Simulation summary

compound	symmetry	method	result
Y2IrSi	Amm2	PET-OMAD-S (machine-learned potential)	lowest optical phonon at the zone centre (negative if imaginary) 97.61 cm⁻¹
CdGePBi	I212121	r²SCAN	lowest optical phonon at the zone centre (negative if imaginary) 36.14 cm⁻¹
Ni4TeS3	Pm	r2SCAN+rVV10	lowest optical phonon at the zone centre (negative if imaginary) 73.10 cm⁻¹
HgCu2SiSe4	I-42m	r²SCAN	calculated band gap 0.23 eV